Calculated properties

| Formula | Space group | System | Functional | Remark | Result | lab value |
|---|---|---|---|---|---|---|
| SrLa2Bi9 | P4/mmm | Ge substituting for Bi (site 2 of 4), 1 in 18 | hybrid DFT (HSE06) | - | DOS near E_F (about ±0.4 eV) 0.462 states/eV per atom | - |
| V2Mo | I4/mmm | (110) surface, 10.6 Å film | DFT (r2SCAN) | - | work function Φ 4.75 eV | - |
| Y₄BSe₂S | Cmmm | - | hybrid DFT (HSE06) | - | computed band gap 0.00 eV | - |
| Al₂CoRh | P4/mmm | - | DFT (r2SCAN) | doubtful | net magnetization 0.07 μB per atom | - |
| AlCu₄Ti₃ | Pmm2 | Ge-for-Al substitution (Ge_{Al}), 1 out of 4 | OFR2 | - | DOS near E_F (about ±0.4 eV) 0.630 states/eV per atom | - |
| VLiF₆ | C2/m | - | AM05 | - | computed largest gap near E_F 3.159 eV; computed HOMO-LUMO energy gap ΔE_HL 3.159 eV | - |
| AgLaSeTe(11-20) | R-3m | slab thickness = 4.7 Å | DFT-LDA | - | electron affinity χ 3.74 eV | - |
| MnB(0 0 1) | Cmcm | slab thickness = 13.2 Å | DFT-LDA | - | computed band gap 0.00 eV | bulk MnB (Pnma): band gap 0 eV (a metal, no gap) |